With PBE, we obtain for nickel at the titanium position (site 2 of 2) in 6H-barium titanium oxide (1 in 6) a substitution energy E_sub of 8.09 eV. Calculations on silver at the copper position in CuMnO2 (P-1) (1 in 8) with WC (remark: doubtful: it includes the strain energy of another functional's geometry) yield a substitution energy E_sub of 0.37 eV. Calculations on tin at the arsenic position in RhAsI (P3m1) (1 in 9) with PBE+D3(BJ) yield a substitution energy E_sub of 0.07 eV. Calculations on zinc at the gallium position (4-fold site) in Ga2Al2N3As (P3m1) (1 in 8) with PBE (remark: doubtful) yield a substitution energy E_sub of -0.57 eV. With PBEsol, we obtain for lead at the arsenic position (3-fold site) in RbLaAl2As2 (Pm) (1 in 8) (remark: doubtful: it includes the strain energy of another functional's geometry) a substitution energy E_sub of 1.34 eV. With MACE-MPA-0 (machine-learned potential), we obtain for mercury at the aluminum position in Ga3AlO6 (R3) (1 in 4) a substitution energy E_sub of 8.96 eV. With LDA, we obtain for fluorine at the oxygen position (7-fold site) in Cs2RbTaO8 (I-42m) (1 in 16) (remark: doubtful) a substitution energy E_sub of -1.76 eV. With revPBE, we obtain for indium at the tin position (next to 4 Sn) in Sn2SiGe3 (P3m1) (1 in 12) (remark: doubtful: it includes the strain energy of another functional's geometry) a substitution energy E_sub of -0.05 eV. With PET-OMat-S (machine-learned potential), we obtain for a substitutional gold atom in fcc copper (1 in 27) a substitution energy E_sub of -0.03 eV. With PBE+D3(BJ), we obtain for antimony at the sulfur position (site 1 of 2) in MoSeS (molybdenum sulfoselenide) (P-3m1) (1 in 12) a substitution energy E_sub of 2.30 eV. Calculations on carbon at the nitrogen position in B1 aluminium nitride (1 in 16) with PBE+D4 (remark: doubtful: it includes the strain energy of another functional's geometry) yield a substitution energy E_sub of 4.59 eV. Calculations on tin at the indium position in InAlS3 (R32) (1 in 6) with PBE yield a substitution energy E_sub of 0.90 eV.